{"compound": "CaPdCuZn", "space_group": "R3m", "system": "(11-20) surface, 4.3 Å film", "method": "GGA-PBEsol", "E_surf [J/m2]": 1.1}
{"compound": "Ir₂Ni₃(10-11) slab", "space_group": "R-3m", "system": "9.1 Å thick layer", "method": "PET-OMat-S (machine-learned potential)", "E_surf [J/m2]": 2.4}